We ran r2SCAN+rVV10 with HSE06 band edges on the Mn_Ca defect in Ca₈AsP₃I₄ [R3̄m] (Wyck. 18h, x/a = 0.16, y/b = 0.84, z/c = 0.6) and found that its number of unpaired electrons (q = +1) is 4 and its number of unpaired electrons (q = 0) is 5.